Computed values

Crystal, Symmetry, Method, Result
rhombohedral K3Cr4O12, "R3, #146", r2SCAN+U, formation energy -1.96 eV/atom
hexagonal ScMn6GaSn5, "P6mm, #183", r²SCAN, volume 18.7 Å³/atom
hexagonal PbLaSbO6, "P6_322, #182", r²SCAN, formation energy -2.03 eV/atom
trigonal LiBiBr6, "P312, #149", HSEsol, net magnetic moment 0.00 μB/atom
ZnMo3Se4, P1, r²SCAN, net magnetic moment 0.00 μB/atom
double perovskite La2CoFeO6, "R-3, #148", PBE, net magnetic moment 0.00 μB/atom
Rb2SbBrCl4, I4mm, r2SCAN+rVV10, computed band gap 3.24 eV
rhombohedral NaNi3BiS2, "R-3m, #166", r2SCAN+rVV10, net magnetic moment 0.00 μB/atom